We ran RPBE//r2SCAN+rVV10 on the reaction O-H* + TiCp(NMe2)3 → O-Ti(C5H5)(NMe2)2* + HNMe2 (first ligand exchange) on hydroxylated α-cristobalite SiO2(101) (single silanols, 4.9 OH/nm²) (1.63 nm² supercell) (remark: r2SCAN+rVV10 missed its lab check on barriers; a barrierless path may exist; a higher saddle may lie on the way; includes a rearrangement after desorption; the saddle covers only a later part of the step) and found that its largest energy rise from any state to any later state along the reaction coordinate, including product desorption is 0.66 eV.

We ran r2SCAN+rVV10 on rescaled rev-vdW-DF2 geometries on hydrogen diffusion toward the stepped Rh(211) surface from below (H coverage 1.4 nm⁻², lowest-energy subsurface site (depth ≤ 2.15 Å) → lowest-energy adsorption site) (remark: the same calculation in rev-vdW-DF2 missed its lab check; the slab may have a lower magnetic state) and found that its overall barrier height excluding zero-point energy is 0.07 eV.

When the etch step *Ti + *OH + HCl(g) → *Ti-Cl + H2O(g) (HCl turning OH into H2O) on hydroxylated anatase TiO2(001) with 4.7 μ1-OH per nm² (1.28 nm² surface cell) is calculated with ωB97M-V//r2SCAN+rVV10 (remark: not checked against measurements; a better way to the gas may need less), the maximum energy climb along the path through desorption, from any state to a later one is 1.63 eV.

When the reaction O-H* + Ga(NMe2)3 → O-Ga(NMe2)2* + HNMe2 (first ligand exchange) on hydroxylated rutile SnO2(110) with 4.7 on-top OH and 4.7 bridging OH per square nanometre (1.29 nm² surface cell) is calculated with r2SCAN+rVV10 (remark: this method missed its lab check on barriers; no saddle was found; sensitive to the slab's thickness; the barrier from the intact adsorbed state is unknown; the path ends above the lowest product, and the step's own rise may be far lower), the overall barrier height, largest energy difference between any state and a later, higher one, counting desorption is 1.78 eV.

We ran rev-vdW-DF2//r2SCAN+rVV10 on the ligand transfer Cl* + Ga(CH3)3 → CH3* + GaCl(CH3)2, which hands CH3 to a top Ni atom (originally bonded to 5 Cl) on NiCl2(10-14) surface (1.44 nm² surface cell) (remark: r2SCAN+rVV10 missed its lab check on barriers; a higher saddle may lie on the way; a lower path may exist; its electronic state is in doubt; the product has a lower form; the saddle may be that of another motion) and found that its maximum energy climb along the path through desorption, from any state to a later one is 1.01 eV.

When the etch step (*Ge)SiCl3 + Cl(g) → *Ge• + SiCl4(g) (Cl• breaking the last Si-Ge back bond, from the Si side) on Ge(111) covered by 1 ML H (one per top Ge atom) (1.25 nm² surface cell) is calculated with RPBE//r2SCAN+rVV10 (remark: r2SCAN+rVV10 missed its lab check on barriers; its electronic state is in doubt; no saddle was found; semilocal DFT tends to lower or remove radicals' barriers), the maximum energy climb along the path through desorption, from any state to a later one is 0.00 eV.

When outward diffusion of P at the Al/Sc-terminated Al3Sc(111) surface (1.1 P atoms/nm², from its most stable site up to 2.15 Å deep to that on the surface) is calculated with RPBE on rescaled rev-vdW-DF2 geometries (remark: not checked against measurements; a host atom moved far off its site; metastable, as a structure with a displaced host atom lies over 1 eV lower; the saddle leads to a state with a displaced host atom), the overall barrier height excluding zero-point energy is 0.12 eV.

We ran RPBE//r2SCAN+rVV10 on the ligand transfer F* + AlCl(CH3)2 → Cl* + AlF(CH3)2, which hands Cl to a top In atom (originally bonded to 6 F; already with 1 Cl in place of as many F) on InF3(01-12) surface (1.17 nm² surface cell) (remark: r2SCAN+rVV10 missed its lab check on barriers; a barrierless path may exist; a higher saddle may lie on the way; a lower path may exist; a more strongly bound state lies off this path; other bonds change too; the barrier may be largely the molecule's release from another site) and found that its maximum energy climb along the path through desorption, from any state to a later one is 1.89 eV.

When the ligand transfer F* + SiCl(CH3)3 → Cl* + SiF(CH3)3, which hands Cl to a top Zr atom (originally bonded to 6 F) on ZrF4(100) in the β phase (1.54 nm² surface cell) is calculated with HSE06-D3(BJ)//r2SCAN+rVV10 (remark: r2SCAN+rVV10 missed its lab check on barriers; a lower path may exist; a more strongly bound state lies off this path), the maximum energy climb along the path through desorption, from any state to a later one is 1.03 eV.

When outward diffusion of F at the Sc-terminated ScSi(010) surface (axes c < a < b, the most weakly bound atom of an adsorbed layer of 10.3 F atoms/nm² (6 per cell), with the others left on the surface, from its most stable site 2.15 to 4.3 Å deep to that up to 2.15 Å deep) is calculated with rev-vdW-DF2 (remark: not checked against measurements; a whole plane shifted sideways, so it may depend on the slab's size; the saddle leads to a state with a displaced host atom; the saddle leads to a state with another adatom moved), the overall barrier height excluding zero-point energy is 1.26 eV, the barrier zero-point correction ΔZPE is -0.02 eV and the pre-exp. factor (300 °C) is 6.4e+12 s⁻¹.

We ran HSE06-D3(BJ)//r2SCAN+rVV10 on the ligand transfer F* + Al(C2H5)3 → C2H5* + AlF(C2H5)2, which hands C2H5 to a top Al atom (originally bonded to 5 F) on α-AlF3(01-12) (CN = 5 site) (1.92 nm² surface cell) (remark: r2SCAN+rVV10 missed its lab check on barriers; a higher saddle may lie on the way; a lower path may exist; a more strongly bound state lies off this path; the product has a lower form) and found that its maximum energy climb along the path through desorption, from any state to a later one is 3.15 eV.

When the ligand transfer F* + SiHCl(CH3)2 → H* + SiFCl(CH3)2, which hands H to a top Li atom (originally bonded to 5 F) on LiF(100) (1.18 nm² cell) is calculated with HSE06-D3(BJ)//r2SCAN+rVV10 (remark: r2SCAN+rVV10 missed its lab check on barriers; a lower path may exist; a surface atom is also pulled from its site; the product has a lower form; the saddle may be that of another motion), the maximum energy climb along the path through desorption, from any state to a later one is 3.68 eV.

We ran HSE06-D3(BJ)//r2SCAN+rVV10 on the reaction Si-H* + La(iPrCp)3 → Si-La(iPrCp)2* + iPrCpH (ligand exchange on a hydrogen-ended surface) on Si(100)-2×1 fully terminated by H–Si–Si–H dimers (1.18 nm² supercell) (remark: not checked against measurements) and found that its largest energy rise from any state to any later state along the reaction coordinate, including product desorption is 1.54 eV.

We ran rev-vdW-DF2 on O out-diffusion at the Pd(111) surface (most weakly bound atom of a 5.0 atoms/nm² O adlayer (3 per cell), the rest remaining adsorbed, from its most stable site at a depth of 2.15–4.3 Å to its most stable subsurface site within 2.15 Å of the surface) (remark: not checked against measurements) and found that its overall barrier height excluding zero-point energy is 0.98 eV, its barrier zero-point correction ΔZPE is -0.02 eV and its pre-exp. factor (300 °C) is 7e+12 s⁻¹.

We ran r2SCAN+rVV10 on the etch step *ReF4 + *F → ReF5(g) (the Re is an adatom, and takes F from the terrace) on Re(0001) with a terrace F density of 3.8 per nm² (1.05 nm² surface cell) (remark: not checked against measurements; the open-shell product is less sure) and found that its maximum energy climb along the path through desorption, from any state to a later one is 4.05 eV.

When inward diffusion of B at the ferromagnetic Ni(111) surface (2.1 B atoms/nm², from its most stable site on the surface to that up to 2.15 Å deep) is calculated with rev-vdW-DF2 (remark: not checked against measurements), the overall barrier height excluding zero-point energy is 0.93 eV, the barrier zero-point correction ΔZPE is -0.02 eV and the pre-exp. factor (300 °C) is 8.5e+12 s⁻¹.

When the reaction N-H* + N-Hf(NH2)3* → (N)2Hf(NH2)2* + NH3 (condensation; following N-H* + HfCl4 → N-HfCl3* + HCl and then N-HfCl3* + NH3 → N-HfCl2(NH2)* + HCl and then N-HfCl2(NH2)* + NH3 → N-HfCl(NH2)2* + HCl and then N-HfCl(NH2)2* + NH3 → N-Hf(NH2)3* + HCl; the grafted Hf is bonded to one NH and one NH2 of the surface) on AlN(10-10), with one NH2 on each top Al and one H on each top N (0.93 nm² cell) is calculated with ωB97M-V//r2SCAN+rVV10 (remark: not checked against measurements; the path ends above the lowest product, and the step's own rise may be far lower), the overall barrier height, largest energy difference between any state and a later, higher one, counting desorption is 1.57 eV.

When outward diffusion of H at the Si/Ti-terminated Ti5Si3(0001) surface (2.1 H atoms/nm², from its most stable site 2.15 to 4.3 Å deep to that up to 2.15 Å deep) is calculated with RPBE on rescaled rev-vdW-DF2 geometries (remark: not checked against measurements), the overall barrier height excluding zero-point energy is 0.35 eV.

When the ligand transfer F* + B(CH3)3 → CH3* + BF(CH3)2, which hands CH3 to a top Al atom (originally bonded to 4 F and 2 O) on non-crystalline AlOF (1.39 nm² surface cell) is calculated with RPBE//r2SCAN+rVV10 (remark: r2SCAN+rVV10 missed its lab check on barriers; includes a rearrangement after desorption; one site of one small amorphous model; the starting site has a lower form), the maximum energy climb along the path through desorption, from any state to a later one is 2.18 eV.

When inward diffusion of O at the Al/Ru-terminated RuAl(110) surface (the most weakly bound atom of an adsorbed layer of 5.3 O atoms/nm² (4 per cell), with the others left on the surface, from its most stable site on the surface to that up to 2.15 Å deep) is calculated with rev-vdW-DF2 (remark: not checked against measurements), the overall barrier height excluding zero-point energy is 1.53 eV, the barrier zero-point correction ΔZPE is -0.02 eV and the pre-exp. factor (300 °C) is 6e+12 s⁻¹.

When the etch step (*N)2(*NH)Si(NH2) + HF(g) + H2O(g) → (*N)2SiF(NH2)···*NH2 + H2O(g) (HF adding across the Si-N back bond (to *NH), with H2O as the proton's relay) on β-Si3N4 (0001) slab with 6.0 surface NH2 and 6.0 surface NH per square nanometer (1.50 nm² surface cell) is calculated with RPBE//r2SCAN+rVV10 (remark: r2SCAN+rVV10 missed its lab check on barriers; a better way to the gas may need less; a lower path may exist), the maximum energy climb along the path through desorption, from any state to a later one is 1.72 eV.

We ran RPBE//r2SCAN+rVV10 on the etch step *OH + *OH → *O + H2O(g) (H2O forming from OH and a neighbouring OH; once the site has reacted with 2 HF) on bare tetragonal SrTiO3(001), TiO2-ended (1.21 nm² cell) (remark: not checked against measurements; a higher saddle may lie on the way; the initial surface may have a lower form) and found that its maximum energy climb along the path through desorption, from any state to a later one is 0.76 eV.

When F diffusion into the Al-terminated NiAl(100) surface (F coverage 10.6 nm⁻² (7 per cell), least strongly bound atom, lowest-energy adsorption site → lowest-energy subsurface site (depth ≤ 2.15 Å), others stay on the surface) is calculated with RPBE on rescaled rev-vdW-DF2 geometries (remark: not checked against measurements; metastable, as a structure with a displaced host atom lies lower; a lower minimum on the outer side makes the barrier from there higher; the saddle leads to a state with a displaced host atom), the overall barrier height excluding zero-point energy is 2.09 eV.

We ran RPBE//r2SCAN+rVV10 on the ligand transfer F* + AlCl(CH3)2 → Cl* + AlF(CH3)2, which hands Cl to a top Zr atom (originally bonded to 5 F and 3 O; already with 2 Cl in place of as many F) on fluorinated m-ZrO2(-111) with 18.0 F/nm² (1.33 nm² surface cell) (remark: r2SCAN+rVV10 missed its lab check on barriers; a more strongly bound state lies off this path; the ligand ends on another atom; the starting surface has a lower form; the surface is metastable, as it has a lower form) and found that its maximum energy climb along the path through desorption, from any state to a later one is 0.93 eV.